gaseous Ni(CH3C(O)CHC(CH2)O)(acac), acac: acetylacetonate
functional: PW6B95-D3(BJ)//ωB97X-D3(BJ)
remark: a ground state's spin is unsure
energy of the doublet relative to the quartet: -0.6 kJ/mol

gaseous IrF5I
functional: PW6B95-D3(BJ)//ωB97X-D3(BJ)
remark: the doublet is spin-contaminated, so the true gap may be twice this; strong spin-orbit coupling is left out
energy of the doublet relative to the quartet: 22.5 kJ/mol

gaseous Co(SiH2Cl)(tmeda)Cl, tmeda: tetramethylethylenediamine
functional: ωB97M-V//ωB97X-D3(BJ)
energy of the doublet relative to the quartet: 39.5 kJ/mol

gaseous Co(NHSi(NH2)3)Cp
functional: PW6B95-D3(BJ)//ωB97X-D3(BJ)
remark: a ground state's spin is unsure
energy of the doublet relative to the quartet: 2.4 kJ/mol